First-principles data

Task: estimate the PBE+U result for Na5FeGe2O8 in C2.
Answer: a-axis length 8.078 Å, b 8.114 Å, lattice constant c 7.315 Å and β (conventional cell) 90.10 degrees

Task: estimate the PBEsol+D3 result for trigonal ordered Mg$_{0.25}$Zn$_{0.75}$O in P3m1, no. 156 (-1% biaxial strain in the (0001) plane).
Answer: strain energy 1.788 meV per atom and mean biaxial stress (tension positive) -2.258 GPa

Task: estimate the DFT (PBEsol) result for defect chalcopyrite ZnGa$_2$S$_4$.
Answer: theoretical smallest direct gap 2.251 eV

Task: estimate the DFT (PBE) result for cubic perovskite CsCaF3 in Pm-3m.
Answer: theoretical smallest direct gap 7.019 eV

Task: estimate the DFT (LDA) result for trigonal VW$_2$CN$_2$ in P3m1, no. 156.
Answer: theoretical bandgap 0.00 eV

Q: What does DFT (r2SCAN) give for trigonal InGa$_5$P$_3$As$_3$ in P3m1, no. 156 (at 4.5 GPa)?
A: The theoretical bandgap is 1.34 eV.

Task: estimate the DFT (LDA) result for orthorhombic ordered In$_{0.5}$Al$_{0.25}$Ga$_{0.25}$Sb$_{0.75}$As$_{0.25}$ in Amm2, no. 38.
Answer: modulus of rigidity (Hill average) 27.83 GPa, VRH-averaged elastic modulus E 71.13 GPa, VRH Poisson's ratio 0.278, hardness (Vickers, empirical estimate) 4.202 GPa, longitudinal sound speed in the polycrystalline material 4.076 km/s and polycrystalline shear wave velocity 2.261 km/s

Q: What does PBE+U give for Gd2Cd6Si3 in P-62m?
A: The formation energy per atom is -0.16 eV per atom.

Q: What does PET-OMat-S (machine-learned potential) give for orthorhombic ordered In$_{0.5}$Ga$_{0.5}$As$_{0.375}$Sb$_{0.625}$ in Pmm2, no. 25?
A: The K$_0$ is 44 GPa.

Task: estimate the DFT (LDA) result for tetragonal ordered Sr$_{0.5}$Ca$_{0.5}$O in P4/mmm, no. 123.
Answer: total energy with respect to the P$\bar{6}$m2 structure -71.20 meV per atom

Q: What does rev-vdW-DF2 give for trigonal VGe$_2$Sb in P3m1, no. 156?
A: The formation energy per atom is 0.30 eV per atom.

Q: What does DFT (LDA) give for antifluorite K$_2$O in Fm$\bar{3}$m, no. 225 (+1.6% uniaxial strain along [111])?
A: The lowest ω$_{opt}$(Γ) (< 0 if imaginary) is 161.8 cm-1, the mean electronic dielectric constant ε$_∞$ is 3.222, the direction-averaged n(0) is 1.795 and the optical anisotropy Δn (n$_e$ − n$_o$) is -0.006.